Computed values

β-ZrF4(100), reaction Zr(py)2* + 4 F* → Zr vacancy + ZrF4(py)2(g) (py = pyridine) at a top Zr atom (originally bonded to 6 F), 1.54 nm² cell / RPBE//r²SCAN+rVV10 (remark: not checked against measurements; a state may be metastable) / energy cost of releasing the etch product from the surface into the gas phase: -0.37 eV
Ga:Hf0.5Zr0.5O2 in the antipolar Pbca phase, 6.25 cation% Ga, with compensating V_O on 1.56% of O sites, clamped to the polar phase's (111) plane at -3% biaxial strain, in its own lowest orientation, one quasi-random Hf15Zr15Ga2O63 cell / r²SCAN (remark: not checked against measurements) / short lattice constant of the pseudocubic cell: 4.961 Å / intermediate pseudocubic lattice parameter: 5.037 Å / longest cell edge in the pseudocubic setting: 5.188 Å
polar orthorhombic (Pca21) ZrO2 with Nd on 6.25% of the cation sites and compensating vacancies on 1.56% of the O sites, stress-free, one quasi-random Zr30Nd2O63 cell / HSE06 on r²SCAN+rVV10 geometries (remark: not checked against measurements; 4f levels left out) / calculated energy gap (counting any defect levels): 4.82 eV
the reaction Al(N(CH3)2)I2* → AlI2* + N(CH3)2* on Al-terminated γ-TiAl(110) / harmonic transition-state theory on RPBE//rev-vdW-DF2 / 200 °C forward rate constant, log10(k/s⁻¹): 6.3 / 300 °C forward rate constant, log10(k/s⁻¹): 7.5 / 400 °C forward rate constant, log10(k/s⁻¹): 8.4 / log10 of the backward rate constant in site⁻¹ s⁻¹ at 300 °C and unit coverages: 8.1 / common logarithm of the reaction probability per molecule striking the surface from the gas at 300 °C: -0.3